First-principles data

Formula & Symmetry & System & Theory & Remark & Workfunction [eV] \\
\hline
tetragonal AgCuSn & I4/mmm & (100)-oriented surface, d$_{slab}$ = 8.2 Å & HSE & - & 4.33 \\
ordered Mg$_{0.5}$Cd$_{0.5}$S & - & (010)-oriented slab, ~13 Å thick, outermost Mg replaced by Hg & PBEsol+D3(BJ) & doubtful & 5.00 \\
orthorhombic ScHfNi & Pnma & (001)-oriented surface, d$_{slab}$ = 15.3 Å & optB86b-vdW & - & 3.26 \\
hexagonal NbCoGe & P6$_3$mc & (11$\bar{2}$0)-oriented surface, d$_{slab}$ = 8.0 Å & DFT-LDA & - & 4.48 \\
orthorhombic MnCr$_2$TeO$_8$ & Cmmm & (100)-oriented surface, d$_{slab}$ = 9.5 Å & HLE17 & not the ground state; doubtful: the run may have ended in a false, metastable or unconverged electronic or spin state & 7.27 \\
rhombohedral SrAg$_2$Zn & R$\bar{3}$m & (11$\bar{2}$0)-oriented surface, d$_{slab}$ = 6.8 Å & BEEF-vdW & - & 3.68 \\
W2RuNi & - & (100) film, about 8 Å thick ({110} on the underlying tetragonal axes), with Rh for the outermost Ni & HSE & - & 4.77 \\
monoclinic TaV$_5$C$_4$ & C2/m & (100)-oriented surface, d$_{slab}$ = 12.3 Å & WC & - & 4.04 \\
trigonal SrCaAu$_2$Sn$_2$ & P$\bar{3}$m1 & (11$\bar{2}$0)-oriented surface, d$_{slab}$ = 9.6 Å & r²SCAN & - & 3.88 \\
tetragonal Fe$_2$Ir$_3$Zn & P4/mmm & (101)-oriented surface, d$_{slab}$ = 5.2 Å & GGA-PBEsol & - & 4.84 \\
orthorhombic Fr$_2$Ni$_3$Te$_4$ & Fmmm & (110)-oriented surface, d$_{slab}$ = 8.6 Å & BEEF-vdW & - & 3.49 \\
HfPtPd2 & - & (100) film, about 10 Å thick ({110} on the underlying tetragonal axes), with Ni for the outermost Pd & GGA-PBEsol & - & 4.23 \\
tetragonal Sc$_3$BiTe$_2$ & I4/mmm & (110)-oriented surface, d$_{slab}$ = 11.7 Å & DFT-LDA & - & 3.76 \\
Y2Pd2Al & P4/mbm & (101) surface, 11.7 Å film & HSE & - & 3.13 \\
YCuBC & P4/nmm & (100) surface, 7.1 Å film & r²SCAN & - & 3.41 \\
ThCd2 & P6/mmm & (11-20) surface, 10.0 Å film & r²SCAN & - & 3.89 \\